Computed values

Cr2MnTeO8 (Cmmm)
functional: r2SCAN+rVV10
remark: not the ground state
formation energy: -1.94 eV per atom

HfCoAl2 (Cmcm), (001) surface, 16.5 Å film
functional: r2SCAN
surface energy: 2.16 J/m²

ordered Ga0.4Al0.6N (C2/m), carbon incorporated on the nitrogen sublattice (C_N) (site 2 of 3), 1 in every 20 substituted
functional: mBJ
net spin moment of the cell: 1 μB
largest spin moment on one atom: 0.296 μB

In4GaAlSb6 (indium gallium aluminum antimonide) (P3m1), neutral missing indium atom (V_In) (site 1 of 4), 36-atom cell, chemical potentials of the pure elements
functional: PET-MAD-S 1.6+D3(BJ) (machine-learned potential)
formation energy: 2.70 eV

TiHf2S2Se4 (P-3m1), neutral titanium-on-hafnium antisite defect (Ti_Hf), 36-atom cell, chemical potentials of the pure elements
functional: rVV10
formation energy: 0.54 eV

NpBr3 (neptunium bromide) (P6_3/m), (0001) slab, 4.4 Å thick
functional: PBEsol+SOC
electron affinity: 4.52 eV

ordered Sc2Se1.5Te0.75S0.75 (P2/m)
functional: rev-vdW-DF2
volume: 24.9 Å³ per atom

Ca4H3F5 (P-43m)
functional: PBEsol
volume: 13.2 Å³ per atom